DFT results

Within DFT-LDA, CeCuSeTe (space group R-3m) is found to have an electronic DOS in a window of about ±0.2 eV centered on the Fermi energy of 2.868 states/eV per atom, a degree of spin polarisation around E_F of 90.43 % and a maximum local spin moment of 0.825 Bohr magnetons.

Within DFT (PBEsol), CuPY (space group P-62m) is found to have an electronic DOS in a window of about ±0.2 eV centered on the Fermi energy of 0.815 states/eV per atom.